Calculated properties

We ran DFT (PBEsol) on In3LiO2 (R-3m) and found that its lowest optical phonon at the zone centre (negative if imaginary) is -70.70 cm⁻¹.